When Y2Ir2In (Immm) is calculated with PET-OMat-S (machine-learned potential) (remark: without LO-TO splitting), the maximum zone-center phonon frequency (no LO-TO splitting) is 183 cm⁻¹.